Computed values

## monoclinic (P21/c) Hf0.5Zr0.5O2 with Pr on 18.8% of the cation sites and compensating vacancies on 4.69% of the O sites, stress-free, one quasi-random Hf13Zr13Pr6O61 cell
r2SCAN+rVV10 results
remark: the monoclinic phase is strongly distorted
effective coordination number (ECN) of Pr: 6.8
mean bond length around Pr: 2.387 Å
effective coordination number (ECN) of Hf: 6.4
mean bond length around Hf: 2.123 Å
effective coordination number (ECN) of Zr: 6.2
mean bond length around Zr: 2.127 Å